Calculations on a two-dimensional (2D) nanosheet of monoclinic Zr3Se4Te2 (No. 12) (2 layers) with r2SCAN yield a conduction band minimum below the vacuum level of 5.1 eV.
With r2SCAN, we obtain for the (0 1 0) surface plane of orthorhombic Al3AgTi2 (No. 65) (6.2 Å film) a DOS near E_F (about ±0.2 eV) of 0.951 states/eV per atom.
With r2SCAN, we obtain for the (11-20) surface plane of trigonal NbTa2SiC4 (No. 156) (6.6 Å film) a DOS near E_F (about ±0.2 eV) of 0.351 states/eV per atom.
With DD-PBE0, we obtain for an I atom occupying a Se lattice site (ISe) in monoclinic ordered GeS1.5Se0.5 (No. 8) (16.7% I) a calculated largest spacing between adjacent energy levels near the Fermi level of 1.633 eV, a calculated gap between the highest occupied and lowest unoccupied levels of 1.040 eV, a net μ_spin per cell of 1 μ_B and a highest spin magnetic moment among all atomic sites of 0.129 μ_B.